HSE06 run on vacant O site with 2 N occupying 2 adjacent O sites, near the amorphous SiO2/amorphous InGaZnO4 interface, 0.8 Å into the amorphous InGaZnO4 from interface 1 (remark: one site in one model) finished: net spin moment of the cell at charge +2 = 0.00 μ_B
HSE06 run on an O vacancy near the interface of HfO2/SiO2 on Si(001), 0.9 Å into the amorphous SiO2 from interface 4, the lower (001) face of Si against SiO2, at a site bonded to 2 Si (remark: one site in one model) finished: net spin moment of the cell at charge +1 = 1 μ_B, shortest Si···Si separation across the vacancy, charge state +1 = 4.23 angstrom, largest Hirshfeld atomic magnetic moment, on Si, in charge state +1 = 0.57 μ_B
HSE06 run on H interstitial defect in the vicinity of the orthorhombic Hf0.5Zr0.5O2(100)/a-SiO2 interface, 4.1 Å into the orthorhombic Hf0.5Zr0.5O2 from interface 1, bonded to 1 O at charge +1, bonded to 1 Hf + 1 Zr at charge -1 (remark: one site in one model; the H stays a proton, with its electrons on the stack's own atoms) finished: net spin moment of the cell at charge 0 = 1 μ_B, minimum bond length at the H atom (H–O bond), charge state 0 = 1.003 angstrom, IAO charge of the H atom, charge state 0 = 0.29 e, largest Hirshfeld atomic magnetic moment, on Zr, in charge state 0 = 0.40 μ_B
HSE06 run on Hf_Mo+V_Te defect complex in free-standing 2H-MoTe2 single layer (remark: the spin is unsure; may be a broken-symmetry spin state; such sites, shapes and spins missed their lab check) finished: μ_spin, net, at charge 0 = 0.0 μ_B
HSE06 run on interstitial N inside the layer in free-standing monolayer 1T-SnSe2 (remark: the same atoms are lower as another defect; such sites, shapes and spins missed their lab check) finished: μ_spin, net, at charge 0 = 1 μ_B, distance from N to the nearest Se atom, charge state q = 0 = 1.75 angstrom, atomic charge of N by Bader partitioning, total charge 0 = -1.22 e, μ_spin, net, at charge -1 = 0.0 μ_B, distance from N to the nearest Se atom, charge state q = -1 = 1.79 angstrom, atomic charge of N by Bader partitioning, total charge -1 = -1.32 e
HSE06 run on oxygen vacancy after F addition in the near-interface region of Al2O3 (amorphous) on In2O3(001) (bixbyite), 5.2 Å into the amorphous Al2O3 from interface 1 (remark: one site in one model) finished: net spin moment of the cell at charge +1 = 0.00 μ_B, minimum bond length at the F atom (F–Al bond), charge state +1 = 1.771 angstrom, IAO charge of the F atom, charge state +1 = -0.50 e
HSE06 run on vacant Si site near the interface between a pseudomorphic Si0.75Ge0.25 layer and its Si(001) substrate, 7.5 Å into the Si from interface 1, at a site bonded to 4 Si (remark: one site in one model) finished: net spin moment of the cell at charge 0 = 0.00 μ_B, shortest Si···Si separation across the vacancy, charge state 0 = 2.96 angstrom
RPBE-D3(0) on r2SCAN+rVV10 geometries run on free-standing monolayer h-BN with a single N vacancy, in a periodic sheet of 71 atoms finished: net spin magnetisation = 1 μ_B
HSE06 run on free-standing pentagonal PdSe2 ML with Ir on one Pd site (remark: the spin is unsure; such sites, shapes and spins missed their lab check) finished: μ_spin, net, at charge +1 = 2 μ_B
HSE06 run on an O vacancy near the interface of orthorhombic Hf0.5Zr0.5O2(100) on amorphous Al2O3, 0.0 Å into the amorphous Al2O3 from interface 1, at a site bonded to 2 Al + 1 Hf + 1 Zr (remark: one site in one model) finished: net spin moment of the cell at charge 0 = 0.00 μ_B, shortest Al···Al separation across the vacancy, charge state 0 = 2.91 angstrom
HSE06 run on single Cl-for-S substitution in a freestanding 2H-MoS2 monolayer strained in plane to εxx = εyy = −2% (remark: the spin is unsure; such sites, shapes and spins missed their lab check) finished: μ_spin, net, at charge -1 = 2 μ_B
HSE06 run on oxygen vacancy near the Al2O3/Si(001) interface, 5.4 Å into the amorphous Al2O3 from interface 1, the upper (001) face of Si against Al2O3, at a site bonded to 4 Al (remark: one site in one model) finished: net spin moment of the cell at charge +1 = 1 μ_B, shortest Al···Al separation across the vacancy, charge state +1 = 3.01 angstrom, largest Hirshfeld atomic magnetic moment, on Al, in charge state +1 = 0.24 μ_B
HSE06 run on two adjacent S vacancies across the layer in suspended single-layer 1T-SnS2 (remark: such sites, shapes and spins missed their lab check) finished: μ_spin, net, at charge +2 = 0.0 μ_B, μ_spin, net, at charge +1 = 1 μ_B, μ_spin, net, at charge 0 = 0.0 μ_B, μ_spin, net, at charge -1 = 1 μ_B, μ_spin, net, at charge -2 = 0.0 μ_B
HSE06 run on Si vacancy near the interface of SiO2 on 4H-SiC(11-20), 0.7 Å into the 4H-SiC from interface 2, at a site bonded to 3 C + 1 O (remark: one site in one model; the defect moves or rebonds away from this site) finished: net spin moment of the cell at charge 0 = 0.00 μ_B, minimum O-C distance across the vacancy (q = 0) = 1.34 angstrom
HSE06 run on an O vacancy near the interface of Si4O5N2 on Si(001), 1.3 Å into the amorphous Si4O5N2 from interface 2, at a site bonded to 2 Si (remark: one site in one model) finished: net spin moment of the cell at charge +1 = 1 μ_B, shortest Si···Si separation across the vacancy, charge state +1 = 3.63 angstrom, largest Hirshfeld atomic magnetic moment, on Si, in charge state +1 = 0.56 μ_B
r2SCAN run on extra molybdenum atom in amorphous SiOₓ where x = 1.5, charge +2, mean over cells' lowest sites (remark: the glass is a bond-switching model) finished: M_tot = 2 μ_B
HSE06 run on Si dangling bond (backed by three C) with N in place of the Si near the interface of Al2O3 on 4H-SiC(0001), 0.9 Å into the 4H-SiC from interface 1, the Si face, (0001), of 4H-SiC against Al2O3 (remark: one site in one model) finished: net spin moment of the cell at charge -1 = 1 μ_B, minimum bond length at the N atom (N–C bond), charge state -1 = 1.502 angstrom, IAO charge of the N atom, charge state -1 = -0.30 e, largest Hirshfeld atomic magnetic moment, on N, in charge state -1 = 0.54 μ_B
HSE06 run on Nb-for-W substitution in a freestanding 2H-phase WS2 monolayer (remark: such sites, shapes and spins missed their lab check) finished: μ_spin, net, at charge -1 = 0.0 μ_B, distance from Nb to the nearest S atom, charge state q = -1 = 2.44 angstrom, atomic charge of Nb by Bader partitioning, total charge -1 = 1.68 e
HSE06 run on interstitial H near SiO2 on Si-strained Si0.75Ge0.25(110), 0.1 Å into the Si0.75Ge0.25 from interface 2, bonded to 2 Si at charge +1, bonded to 1 Si at charge -1 (remark: one site in one model) finished: net spin moment of the cell at charge 0 = 1 μ_B, minimum bond length at the H atom (H–Si bond), charge state 0 = 1.499 angstrom, IAO charge of the H atom, charge state 0 = -0.14 e, largest Hirshfeld atomic magnetic moment, on Si, in charge state 0 = 0.34 μ_B
HSE06 run on V_O with 2 added F near the a-HfO2/a-InGaZn4O7 interface, 1.0 Å into the amorphous HfO2 from interface 1 (remark: one site in one model) finished: net spin moment of the cell at charge 0 = 0.00 μ_B
HSE06 run on interstitial H near the interface of Si3N4 with GaN of either polarity, 5.4 Å into the GaN from interface 2, the N face, (000-1), of GaN against Si3N4, bonded to 1 Ga + 1 N at charge +1, bonded to 3 Ga at charge -1 (remark: one site in one model) finished: net spin moment of the cell at charge +1 = 0.00 μ_B, minimum bond length at the H atom (H–N bond), charge state +1 = 1.009 angstrom, IAO charge of the H atom, charge state +1 = 0.24 e
HSE06 run on near-interfacial V_O in an amorphous HfO2/InGaZnO4 bilayer, both layers amorphous, 4.0 Å into the amorphous InGaZnO4 from interface 1, at a site bonded to 3 Ga (remark: one site in one model) finished: net spin moment of the cell at charge +1 = 1 μ_B, shortest Ga···Ga separation across the vacancy, charge state +1 = 3.29 angstrom, largest Hirshfeld atomic magnetic moment, on Ga, in charge state +1 = 0.41 μ_B
HSE06 run on an adatom of O on free-standing monolayer 1T-ZrSe2 (remark: the same atoms are lower as another defect; the spin is unsure; such sites, shapes and spins missed their lab check) finished: μ_spin, net, at charge 0 = 0.0 μ_B
HSE06 run on titanium-doped phosphorene, titanium on the phosphorus site, free-standing monolayer (remark: such sites, shapes and spins missed their lab check) finished: μ_spin, net, at charge +1 = 0.0 μ_B, distance from Ti to the nearest P atom, charge state q = +1 = 2.34 angstrom, atomic charge of Ti by Bader partitioning, total charge +1 = 1.53 e, μ_spin, net, at charge 0 = 1 μ_B, distance from Ti to the nearest P atom, charge state q = 0 = 2.37 angstrom, atomic charge of Ti by Bader partitioning, total charge 0 = 1.46 e
HSE06 run on near-interface B_Si defect on a Si DB site (three N neighbors) in the SiO2/Si3N4 stack, 6.8 Å into the amorphous Si3N4 from interface 1 (remark: one site in one model) finished: net spin moment of the cell at charge 0 = 0.00 μ_B, minimum bond length at the B atom (B–N bond), charge state 0 = 1.463 angstrom, IAO charge of the B atom, charge state 0 = 0.42 e
HSE06 run on N vacancy near the interface of a SiO2 layer on the polar faces of GaN, 5.9 Å into the GaN from interface 2, the N face, (000-1), of GaN against SiO2, at a site bonded to 4 Ga (remark: one site in one model) finished: net spin moment of the cell at charge 0 = 1 μ_B, shortest Ga···Ga separation across the vacancy, charge state 0 = 2.89 angstrom, largest Hirshfeld atomic magnetic moment, on Ga, in charge state 0 = 0.16 μ_B
HSE06 run on P on S's site in free-standing monolayer 1T-ZrS2 (remark: such sites, shapes and spins missed their lab check) finished: μ_spin, net, at charge 0 = 1 μ_B, distance from P to the nearest Zr atom, charge state q = 0 = 2.60 angstrom, atomic charge of P by Bader partitioning, total charge 0 = -0.95 e, μ_spin, net, at charge -1 = 0.0 μ_B, distance from P to the nearest Zr atom, charge state q = -1 = 2.52 angstrom, atomic charge of P by Bader partitioning, total charge -1 = -1.24 e
HSE06 run on an N vacancy near the interface of Si3N4 on Si(001), 0.5 Å into the Si from interface 2, at a site bonded to 3 Si (remark: one site in one model) finished: net spin moment of the cell at charge 0 = 1 μ_B, shortest Si···Si separation across the vacancy, charge state 0 = 2.40 angstrom, largest Hirshfeld atomic magnetic moment, on Si, in charge state 0 = 0.25 μ_B
HSE06 run on interstitial H atom in the vicinity of the a-Al2O3/a-InGa3Zn2O8 interface, 0.6 Å into the amorphous InGa3Zn2O8 from interface 1, bonded to 1 O at charge +1, bonded to 1 Zn at charge -1 (remark: one site in one model) finished: net spin moment of the cell at charge 0 = 1 μ_B, minimum bond length at the H atom (H–Zn bond), charge state 0 = 1.855 angstrom, IAO charge of the H atom, charge state 0 = -0.05 e, largest Hirshfeld atomic magnetic moment, on H, in charge state 0 = 0.45 μ_B
HSE06 run on H_S in free-standing monolayer GaS (remark: such sites, shapes and spins missed their lab check) finished: μ_spin, net, at charge +1 = 0.0 μ_B, distance from H to the nearest Ga atom, charge state q = +1 = 1.85 angstrom, atomic charge of H by Bader partitioning, total charge +1 = -0.47 e, μ_spin, net, at charge 0 = 1 μ_B, distance from H to the nearest Ga atom, charge state q = 0 = 1.67 angstrom, atomic charge of H by Bader partitioning, total charge 0 = -0.44 e
HSE06 run on Ge dangling bond bonded to two O atoms and one Ge atom near the interface between GeO2 and Ge(001) in model 2, 1.2 Å into the amorphous GeO2 from interface 1 (remark: one site in one model) finished: net spin moment of the cell at charge -1 = 0.00 μ_B, minimum bond length at the Ge atom (Ge–O bond), charge state -1 = 1.83 angstrom, IAO charge of the Ge atom, charge state -1 = 0.65 e
HSE06 run on O vacancy with added N near the amorphous Al2O3/amorphous InGaZnO4 interface, 0.7 Å into the amorphous InGaZnO4 from interface 2 (remark: one site in one model) finished: net spin moment of the cell at charge +2 = 1 μ_B, minimum bond length at the N atom (N–O bond), charge state +2 = 1.327 angstrom, IAO charge of the N atom, charge state +2 = -0.26 e, largest Hirshfeld atomic magnetic moment, on N, in charge state +2 = 0.61 μ_B